Calculated properties

Within HSE06 on r2SCAN+rVV10 geometries, GaN, layered hexagonal, buckling suppressed by constraint, cation-site dopants Mg (16.7%) and Hf (16.7%) (clamped to the wurtzite phase's (0001) plane at +2% biaxial strain, one quasi-random Ga32Mg8Hf8N48 cell) (remark: not checked against measurements) is found to have a total energy difference with respect to the wurtzite-phase film of 257.1 meV per formula unit.

vacancy-compensated Si-doped Al₀.₇₅Sc₀.₂₅N in the layered hexagonal phase, kept flat, with 6.25% Si and 2.08% vacancies per cation site (clamped to the wurtzite phase's (0001) plane at +2% biaxial strain, one quasi-random Al32Sc12Si3N48 cell) was studied in GGA-PBEsol (remark: not checked against measurements), where its total energy difference with respect to the wurtzite-phase film equals 133.5 meV per formula unit.

Within r²SCAN, Y-substituted Al₀.₆₇Sc₀.₃₃N in the layered hexagonal phase, kept flat, with Y at 16.7% cation-site occupancy (clamped to the wurtzite phase's (0001) plane at +2% biaxial strain, one quasi-random Al24Sc16Y8N48 cell) (remark: not checked against measurements) is found to have a total energy difference with respect to the wurtzite-phase film of 106.5 meV per formula unit.

Ca-substituted ZnO in the layered hexagonal phase, kept flat, with Ca at 8.33% cation-site occupancy (clamped to the wurtzite phase's (0001) plane at +2% biaxial strain, one quasi-random Zn44Ca4O48 cell) was studied in r2SCAN+rVV10 (remark: not checked against measurements), where its total energy difference with respect to the wurtzite-phase film equals 129.0 meV per formula unit.